amorphous Zn67Sn33 oxide
functional: r2SCAN+rVV10
remark: a learned potential made the glass; this method failed its lab check; its conductivities tend to be low
thermal conductivity (Allen-Feldman, 300 K): 0.815 W/(m·K)
α(300 K): 0.304 mm²/s